DFT (r2SCAN) predicts that a (11-21) slab of LaRh3B2 (space group P6/mmm, no. 191) has a WF of 3.6 eV.

DFT (r2SCAN) predicts that a (21-30) slab of NiAs-type CrSe has a WF of 4.5 eV.

r2SCAN+rVV10 predicts that a (101) slab of LaAg2Bi2 (space group P4/nmm, no. 129) has a WF of 3.6 eV.

DFT (r2SCAN) gives a (001) slab of D011 NiAl3 (no spin) a WF of 4.2 eV.

DFT (r2SCAN) gives a (112) slab of Hf3Se (space group Cmcm, no. 63) a WF of 3.9 eV.

DFT (r2SCAN) gives a (01-12) slab of Fe2Si (space group P-3m1, no. 164) a WF of 4.7 eV.

DFT (r2SCAN) predicts that a (121) slab of orthorhombic perovskite SrMoO3 (space group Imma, no. 74) has a WF of 3.5 eV.

DFT (r2SCAN) gives a (111) slab of CaAu (space group Cmcm, no. 63) a WF of 3.1 eV.

DFT (r2SCAN) predicts that a (10-12) slab of hP12-WB2 (space group P6_3/mmc, no. 194) has a WF of 4.7 eV.

DFT (r2SCAN) gives a (10-11) slab of ScPd2B (space group P6_222, no. 180) a WF of 3.4 eV.

DFT (r2SCAN) gives a (10-12) slab of Sc4SbS3 (space group P6_3/mmc, no. 194) a WF of 3.6 eV.

DFT (r2SCAN) gives a (12-2) slab of MnFe4Ga (space group P-1, no. 2) a WF of 4.6 eV.

DFT (r2SCAN) predicts that a (111) slab of Sc2Au2Sn (space group P4/mbm, no. 127) has a WF of 3.8 eV.

DFT (r2SCAN) gives a (001) slab of alpha-Sr2VO4 (space group I4/mmm, no. 139) a WF of 2.0 eV.

DFT (r2SCAN) predicts that a (111) slab of Hf2TaGe2 (space group P4/mbm, no. 127) has a WF of 4.3 eV.

DFT (r2SCAN) gives a (001) slab of Y2Ir2Ge (space group Immm, no. 71) a WF of 2.4 eV.

DFT (r2SCAN) gives a (001) slab of GdNi2P2 (space group I4/mmm, no. 139) a WF of 2.6 eV.

DFT (r2SCAN) predicts that a (111) slab of TaMnIr2 (space group P4/mmm, no. 123) has a WF of 4.8 eV.

DFT (r2SCAN) gives the (210) surface of HfZrSb (space group Pnma) a WF of 4.0 eV.

DFT (r2SCAN) gives the (100) surface of MoZnAl2 (space group I4/mmm) a WF of 4.4 eV.

DFT (r2SCAN) gives the (012) surface of ZrMoN2 (space group Pnma) a WF of 3.8 eV.

DFT (r2SCAN) gives the (101) surface of SrLaAu3 (space group Cmcm) a WF of 3.0 eV.

DFT (r2SCAN) gives the (211) surface of W2B (space group I4/mcm) a WF of 4.8 eV.

DFT (r2SCAN) predicts that a (10-11) slab of CaPt2B (space group P6_222, no. 180) has a WF of 3.0 eV.